Computed values

Calculations on Nb3Cr2 in I4/mmm with SevenNet-l3i5 (machine-learned potential) yield a single-crystal elastic constant C44 of 7.06 GPa and a Voigt-Reuss-Hill Poisson ratio ν_VRH of 0.452.

Calculations on Hf3Ta2WN6 in P3m1 with TM (remark: doubtful: it includes the strain energy of another functional's geometry) yield a formation enthalpy of -1.29 eV per atom.

With WC, we obtain for CrCoAl in I4mm an atomic volume of 11.5 Å³ per atom.

With r2SCAN, we obtain for Hf2MnPt9 in P4/mmm an atomic volume of 15.7 Å³ per atom.

With rev-vdW-DF2, we obtain for V2CrTe6 in C2/m (remark: doubtful) an atomic volume of 24.5 Å³ per atom.

Calculations on W5VN6 in P3m1 with HISS+SOC yield a computed bandgap of 0.00 eV.

With rVV10, we obtain for CF2OS in P21/c (-0.75% biaxial strain in the (010) plane) a computed minimum vertical band gap of 2.938 eV.

With MGGAC, we obtain for Cd2HgSe2Te in P3m1 a computed minimum vertical band gap of 0.784 eV.

With HSE06, we obtain for MgB2GeO6 in R-3 (+3% [1-100]/[0001] shear strain) an electron effective mass m* of 1.02 m_0.

Calculations on MgCd3Zn2Se6 in P3m1 with HSE06 yield a computed bandgap of 1.83 eV.

Calculations on HfMnCoPt in Pmmm ((001) biaxial strain, ε = -1%) with r2SCAN yield a density of states within about 0.2 eV of the Fermi energy of 0.401 states/eV per atom, an avg. Fermi velocity vF of 4.499 10⁵ m/s, a spin polarisation near the Fermi level of -71.35 % and a highest spin magnetic moment among all atomic sites of 3.615 μ_B.

With r2SCAN, we obtain for Ba2CoB2O6 in R-3m (remark: doubtful: the average over energy may be far from the value at the Fermi level itself, and can even change the other way) a density of states within about 0.4 eV of the Fermi energy of 0.252 states/eV per atom.

Calculations on SrAg2SnS4 in I222 with HSE06 yield a computed bandgap of 1.20 eV.

With MS-PBEl, we obtain for ZrNi2Sb2 in I4/mmm a formation enthalpy of -0.28 eV per atom.

With PBEsol+D3(BJ), we obtain for CH3Br in P21/c a harmonic average of the effective mass of holes over crystal directions of 2.563 m_0.

Calculations on YRu2Cd3 in P6/mmm (at p = 10 GPa) with HSE06 yield a computed bandgap of 0.00 eV.